Cd$_{3}$Sn$_{3}$WO$_{12}$ (R3), neutral Sn monovacancy, 38-atom cell by r2SCAN+D3(BJ) => net spin magnetic moment per cell 4 Bohr magnetons, highest spin moment of any atom 0.728 Bohr magnetons
reidite (ZrSiO4) (I41/a), Ga substituting for Si, 1 in 10 by optB88-vdW (remark: doubtful: the moment doesn't fit the electron count, so bands are partly filled on this k-mesh) => net spin magnetic moment per cell 0.879 Bohr magnetons, highest spin moment of any atom 0.066 Bohr magnetons